DFT results

According to TASK on r2SCAN geometries, BN in the cubic F-43m structure with 6.25% of the B atoms replaced by Zn (5.3×10²¹ cm⁻³) (periodic array of neutral dopants, at the undoped r2SCAN lattice, no spin-orbit coupling) (remark: not checked against measurements; its carriers are neither clearly free nor bound; the valence band edge is ill-defined) has a doping-induced shift of the lowest sublevel of the split valence band edge of -0.999 eV, a Bloch spectral weight of the lowest level of the split VBM of 29 %, a doping shift ΔE_v of the second-lowest-energy component of the split VB edge of 0.524 eV and a VBM spectral weight (second split component from the bottom) of 62 %.
According to r2SCAN meta-GGA, cubic SrTiO3 (Pm-3m) with Ce/(Ce+Ti) = 3.7% (6.2×10²⁰ cm⁻³) (periodic array of neutral dopants, at the undoped r2SCAN lattice, no spin-orbit coupling) (remark: not checked against measurements; forms that distort the whole host were lower) has a doping-induced shift of the lowest sublevel of the split valence band edge of -0.082 eV, a Bloch spectral weight of the lowest level of the split VBM of 7 %, a doping shift ΔE_v of the second-lowest-energy component of the split VB edge of -0.021 eV and a VBM spectral weight (second split component from the bottom) of 92 %.
At the r2SCAN meta-GGA level, Si_Zn-doped MgZnO2 (Pmc2_1, 3.12% of Zn sites, 6.6×10^20 cm^-3) (ordered alloy, periodic array of neutral dopants, at the undoped r2SCAN lattice, no spin-orbit coupling) (remark: not checked against measurements) shows a doping-induced shift of the lowest sublevel of the split valence band edge of -0.144 eV, a Bloch spectral weight of the lowest level of the split VBM of 8 %, a doping shift ΔE_v of the second-lowest-energy component of the split VB edge of -0.072 eV, a VBM spectral weight (second split component from the bottom) of 26 %, a doping-induced shift of the third-lowest level into which the valence band edge splits of 0.074 eV and a spectral weight of the third-lowest level of the split top of the valence band of 56 %.
According to TASK on r2SCAN geometries, Ce_Zn-doped MgZnO2 (Pmc2_1, 3.12% of Zn sites, 6.6×10^20 cm^-3) (ordered alloy, periodic array of neutral dopants, at the undoped r2SCAN lattice, no spin-orbit coupling) (remark: not checked against measurements) has a doping-induced valence-band-edge shift ΔE_v for the lowest split component (majority spin) of -0.075 eV, a spectral weight of the lowest majority-spin VBM-derived level of 36 %, an energy of the second-lowest majority-spin VBM-derived level relative to the undoped VBM of 0.026 eV and a host VBM character of the second-lowest VBM-derived majority-spin level of 56 %.
At the TASK on r2SCAN geometries level, Ge-doped MgZnO2 (Pmc2₁), 6.25% Ge_Zn, 1.3×10²¹ cm⁻³ (ordered alloy, periodic array of neutral dopants, at the undoped r2SCAN lattice, site symmetry m, no spin-orbit coupling) (remark: not checked against measurements; another form is close in energy, and other methods may prefer it) shows a doping-induced shift of the lowest sublevel of the split valence band edge of -0.235 eV, a Bloch spectral weight of the lowest level of the split VBM of 16 %, a doping shift ΔE_v of the second-lowest-energy component of the split VB edge of 0.071 eV and a VBM spectral weight (second split component from the bottom) of 63 %.
According to r2SCAN meta-GGA, 3C-SiC (F-43m) with Zn on 3.12% of the C sites (1.5×10²¹ cm⁻³) (periodic array of neutral dopants, at the undoped r2SCAN lattice, no spin-orbit coupling) (remark: not checked against measurements; the valence band edge is ill-defined) has a doping-induced valence-band-edge shift ΔE_v for the lowest split component (majority spin) of -0.275 eV, a spectral weight of the lowest majority-spin VBM-derived level of 77 %, an energy of the second-lowest majority-spin VBM-derived level relative to the undoped VBM of 1.434 eV and a host VBM character of the second-lowest VBM-derived majority-spin level of 19 %.
According to LAK on r2SCAN+rVV10 geometries, Ru-doped 2H-WS2 (P63/mmc) with 4.17% of W sites substituted (7.7×10²⁰ cm⁻³) (bulk layered crystal, periodic array of neutral dopants, at the undoped r2SCAN+rVV10 lattice, site symmetry mm2, no spin-orbit coupling) (remark: not checked against measurements; another form is close in energy, and other methods may prefer it; the valence band edge is ill-defined) has a doping-induced shift of the lowest sublevel of the split valence band edge of -0.171 eV, a Bloch spectral weight of the lowest level of the split VBM of 66 %, a doping shift ΔE_v of the second-lowest-energy component of the split VB edge of 0.188 eV and a VBM spectral weight (second split component from the bottom) of 28 %.
At the TASK on r2SCAN geometries level, SiGe:V (F-43m, [V] = 1.5×10²¹ cm⁻³, 6.25% of the Ge sublattice) (ordered alloy, periodic array of neutral dopants, at the undoped r2SCAN lattice, no spin-orbit coupling) (remark: not checked against measurements) shows a doping-induced valence-band-edge shift ΔE_v for the lowest split component (majority spin) of -0.347 eV, a spectral weight of the lowest majority-spin VBM-derived level of 73 %, an energy of the second-lowest majority-spin VBM-derived level relative to the undoped VBM of 1.548 eV, a host VBM character of the second-lowest VBM-derived majority-spin level of 16 %, a doping shift of level 3 (counted upward in energy) of the split VBM, majority spin of 1.992 eV and a spectral weight of level 3 (third-lowest in energy) of the split valence band edge, majority spin of 8 %.